Simulation summary

According to r2SCAN+rVV10, triclinic C₁₂H₁₄O₂S [P1̄] has a calculated bandgap of 3.66 eV. At the r2SCAN level, tetragonal Fe₃Co₄ [I4/mmm] shows a calculated bandgap of 0.00 eV. At the HSE06 level, trigonal SrYPuO₆ [P3̄1c] shows a calculated bandgap of 3.24 eV. At the HSE06 level, orthorhombic CoInAs [Pmn2₁] shows a calculated bandgap of 0.00 eV. At the r2SCAN+rVV10 level, monoclinic LiTlSrCl₄ [P2₁/m] shows a calculated bandgap of 4.82 eV. According to HSE06, orthorhombic Na₄Ba₃As₄ [Immm] has a calculated bandgap of 0.54 eV. According to HSE06, monoclinic Sc₂PtSi₂ [C2/m] has a calculated bandgap of 0.00 eV. At the r2SCAN level, LaNi2SiH [Cmcm] shows a calculated bandgap of 0.00 eV.